DFT results

Q: What does rev-vdW-DF2 give for the band of the bend of OH bonded to Si and Zn (one mode per cell) at the reacting site after the step Zn-O-H* + Hf(NMe2)4 → Zn-O-Hf(NMe2)3* + HNMe2 (earlier: ZnMe2 binds at O-H and loses Me as CH4, then H2O replaces the grafted group's Me with OH, releasing CH4) on α-cristobalite SiO2(101) surface with 4.9 single silanol groups per nm² (1.6 nm² surface cell) (remark: such values missed their lab check in r2SCAN+rVV10; the product may have lower forms)?
A: The harmonic vibrational frequency is 1043 cm⁻¹.

Task: estimate the DFT (PBEsol) result for the band of the rock of CH2 bonded to C and Ga (3 modes per cell) at the reacting site after the step O-H* + GaEt3 → O-GaEt2* + C2H6 on hydroxyl-terminated monoclinic HfO2(-111) with 2.3 terminal and 2.3 bridged OH per nm² (1.3 nm² surface cell) (remark: such values missed their lab check in r2SCAN+rVV10; the product may have lower forms).
Answer: intensity-weighted average harmonic wavenumber 626 cm⁻¹